Task: estimate the DFT (r2SCAN) result for Cu₂CeLa₃O₈ [Amm2, #38] (remark: doubtful: it includes the strain energy of another functional's geometry).
Answer: mixing enthalpy with respect to I4/mmm La₂CuO₄ and I4/mmm Ce₂CuO₄ -47.25 meV atom⁻¹